LiBiMoO₆ (space group Imma) by PET-MAD-S 1.6+D3(BJ) (machine-learned potential) → volume 15.7 Å³/atom
WC-type molybdenum mononitride by MS2 → energy of formation -0.32 eV/atom; vs experimental value: MoN (phase not stated): formation enthalpy = -70 kJ/mol